We ran ωB97X-D3(BJ) on the post-reaction complex of the abstraction IrF$_{6}$ + SiH$_{3}$ → IrF$_{5}$ + SiH$_{3}$F in the gas phase (in the S = 1 spin state) and found that its Ir–F separation for the bond that undergoes scission in the reaction is 2.10 Å, its bond order (Mayer) of the Ir–F bond broken on going from reactants to products is 0.29, its Si–F separation for the bond created by the reaction is 1.70 Å and its Mayer bond order of the new Si–F bond made by the reaction is 0.76. When gaseous IrF(CO)2⁺ (doublet, cation of: dicarbonylfluoroiridium) is calculated with ωB97X-D3(BJ), the Ir–F distance is 1.865 Å, the smallest iridium–carbon internuclear separation (central atom to ligand) is 1.862 Å, the max. central atom-ligand distance d(Ir-C) is 1.935 Å, the bond angle ∠(C–Ir–C) is 86 degrees, the smallest C–Ir–F valence angle is 113 degrees and the ∠(C–Ir–F)_max is 161 degrees. When the IrF$_{6}$ + Al(CH$_{3}$)$_{2}$Cl → IrClF$_{5}$ + Al(CH$_{3}$)$_{2}$F ligand-exchange transition state in the gas phase (quartet path) is calculated with ωB97X-D3(BJ), the length of the breaking Ir–F bond is 2.68 Å, the Mayer bond order for the Ir-F bond being cleaved is 0.10, the length of the breaking Al–Cl bond is 2.11 Å, the Mayer bond order for the Al-Cl bond being cleaved is 1.08, the r(Ir–Cl) for the bond being formed is 3.11 Å and the MBO(Ir···Cl) for the bond being formed is 0.19. When the post-reactive complex for IrF$_{6}$ + SiH$_{2}$Cl$_{2}$ → IrHF$_{5}$ + SiHCl$_{2}$F (ligand exchange, gas phase) (quartet PES) is calculated with ωB97X-D3(BJ), the Ir–F separation for the bond that undergoes scission in the reaction is 4.75 Å, the bond order (Mayer) of the Ir–F bond broken on going from reactants to products is 0.00, the Si–H separation for the bond that undergoes scission in the reaction is 3.99 Å, the bond order (Mayer) of the Si–H bond broken on going from reactants to products is 0.00, the Ir–H separation for the bond created by the reaction is 1.59 Å and the Mayer bond order of the new Ir–H bond made by the reaction is 0.88. We ran ωB97X-D3(BJ) on the IrF$_{6}$ + SiH$_{2}$I$_{2}$ → IrF$_{5}$I + SiH$_{2}$FI ligand-exchange transition state in the gas phase (quartet path, step 2 of 2) and found that its Ir–F separation for the bond that undergoes scission in the reaction is 2.51 Å, its bond order (Mayer) of the Ir–F bond broken on going from reactants to products is 0.11, its Si–I separation for the bond that undergoes scission in the reaction is 4.72 Å, its bond order (Mayer) of the Si–I bond broken on going from reactants to products is 0.00, its Ir–I separation for the bond created by the reaction is 3.34 Å and its Mayer bond order of the new Ir–I bond made by the reaction is 0.24. We ran ωB97X-D3(BJ) on the gas-phase ligand-exchange reaction IrF$_{6}$ + SiH(CH$_{3}$)$_{3}$ → IrHF$_{5}$ + SiF(CH$_{3}$)$_{3}$ and found that its length of the reacting Ir–F bond in the first reactant is 1.83 Å, its MBO of the reacting Ir–F bond in reactant 1 is 0.96, its Hirshfeld atomic charge on iridium in reactant 1 is 0.87 e, its reacting Si-H bond distance in reactant 2 is 1.49 Å, its Mayer bond order of the reacting Si-H bond in the second reactant is 0.94 and its Hirshfeld atomic charge q(Si) in the second reactant is 0.36 e. We ran ωB97X-D3(BJ) on gaseous IrF(CO)⁺ (doublet, cation of: carbonylfluoroiridium) and found that its Ir–F distance is 1.807 Å, its Ir–C distance is 1.857 Å and its θ(C–Ir–F) is 96 degrees. We ran ωB97X-D3(BJ) on the post-reaction complex of the abstraction IrF$_{6}$ + CH$_{3}$ → IrF$_{5}$ + CH$_{3}$F in the gas phase (in the S = 1 spin state) and found that its Ir–F separation for the bond that undergoes scission in the reaction is 2.11 Å, its bond order (Mayer) of the Ir–F bond broken on going from reactants to products is 0.30, its C–F separation for the bond created by the reaction is 1.45 Å and its Mayer bond order of the new C–F bond made by the reaction is 0.70. We ran ωB97X-D3(BJ) on the IrF$_{6}$ + Al(CH$_{3}$)$_{3}$ → Ir(CH$_{3}$)F$_{5}$ + Al(CH$_{3}$)$_{2}$F ligand-exchange transition state in the gas phase (quartet path, step 2 of 2) and found that its Ir–F separation for the bond that undergoes scission in the reaction is 2.35 Å, its bond order (Mayer) of the Ir–F bond broken on going from reactants to products is 0.20, its Al–C separation for the bond that undergoes scission in the reaction is 4.15 Å, its bond order (Mayer) of the Al–C bond broken on going from reactants to products is 0.00, its Ir–C separation for the bond created by the reaction is 2.78 Å and its Mayer bond order of the new Ir–C bond made by the reaction is 0.39. We ran ωB97X-D3(BJ) on the product complex of the gas-phase ligand exchange IrF6 + TiCl4 → IrClF5 + TiCl3F (quartet) and found that its Ir–F separation for the bond that undergoes scission in the reaction is 3.60 Å, its bond order (Mayer) of the Ir–F bond broken on going from reactants to products is 0.00, its Ti–Cl separation for the bond that undergoes scission in the reaction is 3.94 Å, its bond order (Mayer) of the Ti–Cl bond broken on going from reactants to products is 0.00, its Ir–Cl separation for the bond created by the reaction is 2.27 Å and its Mayer bond order of the new Ir–Cl bond made by the reaction is 0.84. When the reactant complex of the gas-phase protolysis IrF6 + CH3OH → Ir(CH3O)F5 + HF (quartet) is calculated with ωB97X-D3(BJ), the Ir–F separation for the bond that undergoes scission in the reaction is 2.03 Å, the bond order (Mayer) of the Ir–F bond broken on going from reactants to products is 0.43, the H–O separation for the bond that undergoes scission in the reaction is 1.23 Å, the bond order (Mayer) of the H–O bond broken on going from reactants to products is 0.48, the Ir–O separation for the bond created by the reaction is 3.70 Å and the Mayer bond order of the new Ir–O bond made by the reaction is 0.00. When gaseous IrF2Cl⁺ (quartet, cation of: chlorodifluoroiridium) is calculated with ωB97X-D3(BJ) (remark: a ground state's spin is unsure), the Ir–F distance (center to ligand) is 1.809 Å, the Ir–Cl distance is 2.098 Å, the θ(Cl–Ir–F) is 100 degrees and the bond angle ∠(F–Ir–F) is 160 degrees.